First-principles data

Q: What does GGA-PBE give for the (10-10) surface of TiTaC2 in R-3m (4.5 Å film) (remark: doubtful: it includes the strain energy of another functional's geometry)?
A: The surface energy is 4.2 J/m2.

Q: What does r²SCAN give for the (112̄0) face of rhombohedral ordered In₀.₅Ga₀.₅P in R3̄m (5.6 Å thick)?
A: The surface energy is 0.8 J/m2.

Q: What does SevenNet-0 (machine-learned potential) give for the (100) face of orthorhombic Cu2 O3 Sr1 in Cmmm (7.8 Å thick)?
A: The surface energy is 0.7 J/m2.

Task: estimate the r²SCAN result for the (112̄0) face of rhombohedral ordered Sr₀.₂Ca₀.₈S in R3̄m (8.1 Å thick) (remark: doubtful: it includes the strain energy of another functional's geometry).
Answer: surface energy 1.0 J/m2

Q: What does GGA-PBEsol give for the (100) face of tetragonal ordered AlAs₀.₄Sb₀.₆ in I4̄m2 (8.5 Å thick)?
A: The surface energy is 0.7 J/m2.

Q: What does PBE+D3(BJ) give for the (11-20) surface of ZnHgSSe in P3m1 (6.2 Å film) (remark: doubtful: it includes the strain energy of another functional's geometry)?
A: The surface energy is 0.4 J/m2.

Task: estimate the r²SCAN result for the (010) face of orthorhombic Pd1 Pt1 Si2 in Pmn2₁ (5.6 Å thick) (remark: doubtful: it includes the strain energy of another functional's geometry).
Answer: surface energy 1.6 J/m2

Q: What does DFT-LDA give for the (100) face of orthorhombic Ag2 Sn1 Te3 in Imm2 (6.8 Å thick) (remark: doubtful: it includes the strain energy of another functional's geometry)?
A: The surface energy is 0.4 J/m2.

Task: estimate the MACE-MPA-0 (machine-learned potential) result for the (110) face of cubic Nb1 Ni1 Si1 in F4̄3m (5.9 Å thick).
Answer: surface energy 2.0 J/m2

Q: What does GGA-PBEsol give for the (100) face of tetragonal Cu2 Pt1 in I4/mmm (4.1 Å thick) (remark: doubtful: the cell's symmetry or starting geometry may have kept it from a lower structure)?
A: The surface energy is 2.1 J/m2.

Task: estimate the PET-OMat-S (machine-learned potential) result for the (001) surface of EuO in Fm-3m (5.1 Å film).
Answer: surface energy 0.3 J/m2

Q: What does SevenNet-l3i5 (machine-learned potential) give for the (001) face of rutile-type rhodium(IV) oxide (4.6 Å thick)?
A: The surface energy is 1.6 J/m2.

Q: What does PET-OMat-S (machine-learned potential) give for the (100) face of orthorhombic C1 Si3 in Fmm2 (5.1 Å thick)?
A: The surface energy is 1.3 J/m2.

Q: What does r²SCAN give for the (100) surface of RuCoGeSi in P21 (13.9 Å film) (remark: doubtful: it includes the strain energy of another functional's geometry)?
A: The surface energy is 1.9 J/m2.

Task: estimate the GGA-PBEsol result for the (100) face of monoclinic Se1 Te2 in C2 (18.0 Å thick).
Answer: surface energy 0.2 J/m2

Q: What does GGA-PBEsol give for the (101) face of tetragonal In1 K1 Te2 in I4/mcm (8.3 Å thick)?
A: The surface energy is 0.4 J/m2.

When Zr (α (hcp), P63/mmc) is measured, the mean surface energy is 1.9 J/m².
Q: What does MEAM (force field) give for the (001) face of cubic zirconium in Fm3̄m (6.7 Å thick)?
A: The surface energy is 2.6 J/m2.

Task: estimate the GGA-PBEsol result for the (010) face of monoclinic C4 Mo1 Ta1 V2 in C2/m (4.5 Å thick).
Answer: surface energy 3.4 J/m2

Q: What does GGA-PBEsol give for the (100) face of monoclinic ordered MgSe₀.₄Te₀.₆ in C2/m (18.3 Å thick) (remark: doubtful: it includes the strain energy of another functional's geometry)?
A: The surface energy is 0.5 J/m2.

Q: What does SevenNet-0 (machine-learned potential) give for the (11-20) surface of ZrTiN2 in P-6m2 (4.6 Å film)?
A: The surface energy is 2.1 J/m2.

As measured, Fe2O3 (haematite, R-3c) has a mean surface energy of 1.357 J/m² (surface free energy in vacuo).
Task: estimate the CHGNet 0.3.0 (machine-learned potential) result for the (0001) face of alpha-diiron trioxide (8.8 Å thick).
Answer: surface energy 0.8 J/m2

Task: estimate the DFT-LDA result for the (112̄0) face of rhombohedral Pb1 Se1 Sn1 Te1 in R3m (4.4 Å thick) (remark: doubtful: it includes the strain energy of another functional's geometry).
Answer: surface energy 0.3 J/m2

Q: What does GGA-PBE give for the (101̄0) face of rhombohedral ordered Hf₀.₅Zr₀.₅ in R3̄m (3.6 Å thick)?
A: The surface energy is 1.7 J/m2.

Q: What does GGA-PBEsol give for the (100) face of tetragonal Nb₄N₃ (4.4 Å thick)?
A: The surface energy is 1.8 J/m2.

Task: estimate the PET-OMat-S (machine-learned potential) result for the (101̄0) face of trigonal Au1 Cu1 Sn2 in P3̄m1 (7.3 Å thick).
Answer: surface energy 0.6 J/m2

Q: What does GGA-PBE give for the (112̄0) face of trigonal ordered Hg₀.₅Zn₀.₅Te in P3m1 (9.0 Å thick)?
A: The surface energy is 0.1 J/m2.

Task: estimate the GGA-PBEsol result for the (100) face of monoclinic magnesium metagermanate in C2/m (21.3 Å thick).
Answer: surface energy 0.9 J/m2

Q: What does GGA-PBE give for the (001) face of FeSi-type ruthenium monosilicide (21.3 Å thick)?
A: The surface energy is 2.1 J/m2.

Task: estimate the PBE+D4 result for the (100) surface of KAgSb2S4 in C2 (13.6 Å film) (remark: doubtful: it includes the strain energy of another functional's geometry).
Answer: surface energy 0.2 J/m2

Q: What does GGA-PBEsol give for the (100) face of orthorhombic ordered PbS₀.₅Se₀.₅ in Pmn2₁ (4.3 Å thick)?
A: The surface energy is 0.3 J/m2.

Task: estimate the SevenNet-0 (machine-learned potential) result for the (110) face of thortveitite-type indium pyrosilicate (5.2 Å thick).
Answer: surface energy 0.8 J/m2

Q: What does DFT-LDA give for the (11-20) surface of MgZnSe2 in R3m (4.0 Å film)?
A: The surface energy is 0.5 J/m2.